Mo2Ti3B4C4 (0001) surface (space group R-3m) | DFT-PBEsol | work function φ 6.3 eV